DFT results

formula	space group	case	theory	result
monoclinic C₄H₆O₃	No. 14	-	r²SCAN+rVV10	gap slope with pressure -102 meV/GPa; calculated gap slope with log volume 1.38 eV; calculated least direct gap slope with log volume 1.49 eV; hydrostatic bulk modulus 13.6 GPa
tetragonal ordered Zr₂Ga₀.₅Al₀.₅	No. 124	-	r2SCAN meta-GGA	absorption of a small sphere in water (400 to 700 nm) 18 μm²/μm³; absorption of a small sphere in water (700 to 1350 nm) 6.8 μm²/μm³
tetragonal CrIrPt₂	No. 99	193Ir Mössbauer parameters	r2SCAN meta-GGA	isomer shift against Ir metal (Ir) 0.46 mm/s
monoclinic RbTlZrS₃	No. 11	-	r²SCAN+rVV10	hole density of states mass 0.98 m_e; effective density of valence states at 300 K 2.4e+19 per cm³; distance to the next valence band 0.45 eV
NaCl-type ErS	-	-	r2SCAN meta-GGA	states at the Fermi level per eV per atom of its element (Er 5d) 0.67; states at the Fermi level per eV per atom of its element (S 3p) 0.076
monoclinic SrCuAlSe₃	No. 11	-	r2SCAN meta-GGA	shear modulus 31.4 GPa; Young's modulus 79.2 GPa; Poisson ratio 0.26; density 5.16 g/cm³; hydrostatic bulk modulus 53.6 GPa; universal anisotropy index 0.48
tetragonal La₂TiPdAs₂O₂	No. 115	-	r2SCAN meta-GGA	elastic constant (C11) 167 GPa; elastic constant (C12) 61.8 GPa; elastic constant (C13) 61.0 GPa; elastic constant (C33) 105 GPa; elastic constant (C44) 32.9 GPa; elastic constant (C66) 59.7 GPa
orthorhombic TlPbAs₃S₆	No. 43	-	r2SCAN meta-GGA	formation energy -0.33 eV per atom
tetragonal Ca₂Ni₃PdP₄	No. 115	-	HSE06 hybrid DFT	calculated band gap 0.00 eV
hexagonal WMoTeSe₃	No. 187	-	r²SCAN+rVV10	energy above hull 26 meV/atom; cohesive energy 4.72 eV/atom; density 8.17 g/cm³; formation energy with spin-orbit coupling -0.532 eV/atom
triclinic RbLi₄NbO₅	No. 2	-	r2SCAN meta-GGA	distance to the next valence band 0.02 eV
La3Mn2Sn7	Cmmm	-	r2SCAN meta-GGA	states at the Fermi level 0.43 per eV per atom
tetragonal YRhAg₂	No. 139	-	r2SCAN meta-GGA	unscreened plasma energy of free electrons 4.31 eV; least unscreened plasma energy over polarisations 4.06 eV; lowest plasmon 6.96 eV; sunlight absorbed by an opaque piece 48 %; daylight through a 10 nm film 26 %; width of hyperbolic range 0.00 eV
monoclinic BaAg₂SiTe₂Se₂	No. 5	-	HSE06 hybrid DFT	calculated least direct gap 0.77 eV; calculated band gap with spin-orbit coupling 0.78 eV; calculated least direct gap with spin-orbit coupling 0.78 eV
CaCuGa4	Cmcm	-	r2SCAN meta-GGA	elastic constant (C44) 35.2 GPa; elastic constant (C55) 52.9 GPa; elastic constant (C66) 28.8 GPa
orthorhombic Mn₂C	No. 58	-	r2SCAN meta-GGA	interband ε2 (0.5 eV) 20; interband ε2 (0.75 eV) 16; interband ε2 (1 eV) 17; interband ε2 (1.25 eV) 19; interband ε2 (1.5 eV) 21; interband ε2 (2 eV) 18